With DFT (PBEsol), we obtain for the (11-20) surface of Hf2ZrSiC4 (P3m1) (7.0 Å film) an electron affinity of 2.85 eV.
With DFT (PBEsol), we obtain for V_F^0 in MnFrF3 (Pm-3m) (30-atom supercell, elemental reference states) a formation energy of 5.70 eV.
With DFT (PBEsol), we obtain for La4Br5Cl (C2/m) a density of states within about 0.4 eV of the Fermi level of 0.543 states/eV per atom.
Calculations on Ir_Si in NiSi2 (nickel disilicide) (Fm-3m) (site fraction 1/16) with OFR2 yield a density of states within about 0.4 eV of the Fermi level of 0.321 states/eV per atom.
Calculations on a Tl3Ca(111) slab (Pm-3m) (d_slab = 11.0 Å) with DFT (PBEsol) yield a surface energy of 0.50 J/m².
Calculations on a Bi4PdRh(101) slab (P4/mmm) (d_slab = 7.7 Å) with HSE06 hybrid DFT yield a work function of 4.24 eV.
With r2SCAN meta-GGA, we obtain for the (10-10) surface of Mg3RhCu2 (P-3m1) (7.6 Å film) a surface energy of 1.27 J/m².
Calculations on Al_Fe (site 1 of 2) in Ni15CoFe4 (P4/mmm) (doped with 12.5% aluminum) with r2SCAN meta-GGA yield a density of states within about 0.4 eV of the Fermi level of 0.683 states/eV per atom, a spin polarisation near the Fermi level of -59.90 %, a net spin moment of the cell of 46.26 μB and a largest spin moment on one atom of 3.238 μB.
With r2SCAN meta-GGA, we obtain for Zr_Ti (next to 6 Al and 6 Ti) in TiAl (titanium aluminide) (Pmma) (site fraction 1/16) a substitution energy of 0.30 eV.
Calculations on an Al4Pt2RhRu(110) slab (P4mm) (d_slab = 8.7 Å) with DFT (PBEsol) yield a density of states within about 0.2 eV of the Fermi level of 0.354 states/eV per atom.
With r2SCAN+rVV10, we obtain for Co2BaS3 (Cmcm) a density of states within about 0.4 eV of the Fermi level of 0.494 states/eV per atom, a spin polarisation near the Fermi level of -53.13 % and a largest spin moment on one atom of 2.301 μB.
With N12, we obtain for Ca_i^0 in Au6CaGe2 (P4/mmm) (36-atom supercell, elemental reference states) (remark: doubtful: it includes the strain energy of another functional's geometry) a formation energy of 0.15 eV.